Calculated properties

bare Pt(111), HfCl4 adsorbed on a full inhibitor layer of bis(dimethylamino)dimethylsilane (bound by SiMe2(NMe2)2 → SiC6H17N2* + ½ H2; 1.2 per nm²), less one molecule per cell,, 1.67 nm² cell by r2SCAN+rVV10 (remark: a better pose may have been missed) => shortest distance from the molecule's Cl to the surface's Pt 2.41 Å, shortest distance from the molecule's Hf to the surface's Pt 2.70 Å, height of the precursor's Hf above the undisturbed layer's top heavy atom -2.4 Å, net Bader charge of the adsorbed molecule -0.01 e